Calculated properties

crystal & space group & case & functional & remark & result & observed \\
\hline
CaMnRhP$_2$ & I$\bar{4}$m2 & -1% uniaxial strain along [100] & MACE-MPA-0 (machine-learned potential) & - & ΔE vs. the undeformed cell 0.878 meV per atom; applied uniaxial stress (σ > 0 for tension) -1.802 GPa & - \\
EuInAlGe$_2$ & P3m1 & - & HSE06 & - & calculated E$_g$ 0.00 eV & - \\
Zr$_6$In$_2$N & Fm$\bar{3}$m & - & WC & - & volume per atom 19.7 Å³ per atom & - \\
RbKAgNbO$_4$ & I$\bar{4}$ & - & optB86b-vdW & doubtful: it includes the strain energy of another functional's geometry & ΔE$_{mix}$ vs. I$\bar{4}$ K$_2$AgNbO$_4$ and I$\bar{4}$ Rb$_2$AgNbO$_4$ 18.74 meV per atom & - \\
VIrCo & P6$_3$/mmc & - & LDA & - & density of electronic states g(E) within roughly 0.2 eV on either side of the Fermi level 0.706 states/eV per atom & - \\
half-Heusler TiIrAs & - & -1% biaxial strain in the (001) plane & PBEsol on HSE06 bands+SOC & - & directionally averaged hole mobility at 300 K 180.5 cm² V⁻¹ s⁻¹; average hole mobility in the strained plane at 300 K 185.8 cm² V⁻¹ s⁻¹; hole mobility μ$_⊥$ at 300 K (perpendicular to the strain plane) 169.8 cm² V⁻¹ s⁻¹ & - \\
Sc$_2$SnSb & R$\bar{3}$m & - & SevenNet-0 (machine-learned potential) & doubtful: it relaxed to a cell whose proportions differ from the given one's by over 8% & heat of formation -0.76 eV/atom & - \\
TiPd$_2$Zn & P4/mmm & - & PBEsol & - & density of electronic states g(E) within roughly 0.2 eV on either side of the Fermi level 0.933 states/eV per atom; average electron speed at the Fermi level 2.670 10⁵ m/s; polarization-averaged intraband plasma energy 3.853 eV; unscreened plasma energy in the basal plane 4.292 eV; Drude ħω_p (c-axis component) 2.773 eV; directionally averaged resistivity–mean free path product 10.54 10⁻¹⁶ Ω m² & - \\
Rb$_3$BrI$_2$ & P$\bar{3}$m1 & - & PBEsol & without LO-TO splitting & highest Γ-point phonon frequency 98 cm^-1 & - \\
Mg4Rh3Ir & R-3m & - & PET-OMat-S (machine-learned potential) & - & bulk modulus B 119 GPa & - \\
MnFe$_2$Co$_3$ & P4/mmm & +2.4% biaxial strain in the (110) plane, other dimensions held & BLYP & - & density of electronic states g(E) within roughly 0.2 eV on either side of the Fermi level 0.391 states/eV per atom; spin polarisation of the electronic states near the Fermi level -8.74 %; max. atomic spin moment m$_s$ 3.245 μ_B & - \\
Cs$_2$PoCl$_6$ & Fm$\bar{3}$m & - & r2SCAN & - & reciprocal of the direction-averaged inverse hole effective mass 2.441 m_e; ω$_{max}$(Γ) of the simulation cell 285.2 cm^-1 & - \\
Mg$_3$Cu$_2$Zn & Cmmm & - & PET-OMat-S (machine-learned potential) & without LO-TO splitting & highest Γ-point phonon frequency 274 cm^-1 & - \\
CaPt2B2C & I4/mmm & - & PBEsol & - & elastic constant C$_{33}$ 315.4 GPa; elastic constant C$_{44}$ 54.61 GPa; polarization-averaged intraband plasma energy 3.672 eV; unscreened plasma energy in the basal plane 3.669 eV; Drude ħω_p (c-axis component) 3.678 eV; directionally averaged resistivity–mean free path product 26.51 10⁻¹⁶ Ω m² & - \\
MnP-type palladium monosilicide & Pnma & -1.2% biaxial strain in the (100) plane & PBEsol & - & calculated E$_g$ 0.00 eV & unstrained PdSi (B31, Pnma): band gap = 0 eV (a metal, no gap) \\
Ca$_2$Pt$_5$AuAl$_4$ & Cmmm & -0.75% uniaxial strain along [001] & r2SCAN & - & ΔE vs. the undeformed cell 0.772 meV per atom; applied uniaxial stress (σ > 0 for tension) -1.765 GPa & - \\
Ga$_4$N$_3$As & P3m1 & +3% biaxial strain in the (10-10) plane & PBEsol & - & volume per atom 14.3 Å³ per atom & - \\
Ba$_2$IrNiO$_6$ & Fm$\bar{3}$m & +2% biaxial strain in the (001) plane & HSE06 & - & calculated E$_g$ 1.63 eV & - \\
TiPt$_2$S$_3$Se$_3$ & P3m1 & -3% biaxial strain in the (0001) plane & r²SCAN+D3(BJ) & - & density of electronic states g(E) within roughly 0.2 eV on either side of the Fermi level 0.073 states/eV per atom; ΔE vs. the undeformed cell 21.07 meV per atom; mean in-plane stress σ$_∥$ (positive = tensile) -5.451 GPa & - \\
W$_4$AlGe & I422 & - & PBEsol & - & density of electronic states g(E) within roughly 0.2 eV on either side of the Fermi level 0.625 states/eV per atom; Hill shear modulus 107.1 GPa; modulus of elasticity (Hill average) 282.4 GPa; elastic constant C$_{11}$ 378.3 GPa; elastic constant C$_{12}$ 225.7 GPa; elastic constant C$_{13}$ 181.8 GPa & - \\
CoBi$_2$O$_6$ & P$\bar{3}$1m & - & r2SCAN & doubtful: two programs disagree under PBEsol & density of electronic states g(E) within roughly 0.2 eV on either side of the Fermi level 0.278 states/eV per atom; spin polarisation of the electronic states near the Fermi level -94.07 % & - \\
SrCaS$_2$ & P4/mmm & +3% biaxial strain in the (001) plane, other dimensions held & HSE06 & - & calculated E$_g$ 3.49 eV & - \\
L12 TiCo$_3$ & - & - & r2SCAN & doubtful & magnetization M 0.70 μB per atom & - \\
Ti$_2$Ge & P4/nmm & - & PBEsol & - & resistivity ρ at 300 K 41.7 micro-ohm cm & - \\